1. NbN [Fm-3m], in compression along [110], other stresses relaxed: RPBE (remark: in r2SCAN the structure is unstable, or nearly so, even before it's strained) compressive Cauchy stress at a compressive strain of 6.8% 15.2 GPa, compressive Cauchy stress at a compressive strain of 7% 14.5 GPa, compressive Cauchy stress at a compressive strain of 8% 12.9 GPa
2. ZrN [Fm-3m], in compression along [100], other stresses relaxed: r2SCAN compressive Cauchy stress at a compressive strain of 0.8% 4.15 GPa, compressive Cauchy stress at a compressive strain of 2% 11.2 GPa, compressive Cauchy stress at a compressive strain of 4% 25.5 GPa, compressive Cauchy stress at a compressive strain of 6% 43.6 GPa, compressive Cauchy stress at a compressive strain of 8% 65.4 GPa, compressive Cauchy stress at a compressive strain of 10% 91.4 GPa